First-principles data

According to r2SCAN+rVV10, a Cl atom (bonded to Zr; one of 4 alike) of intact adsorbed ZrCl4 on AlN(10-10) with one NH₂ on each surface Al atom and one H on each surface N atom (adsorbed at an areal density of 1.08/nm²) has a Cl-Zr bond distance of 2.38 Å and a height h above the top non-H atom of the adsorbate-free slab of 3.2 Å.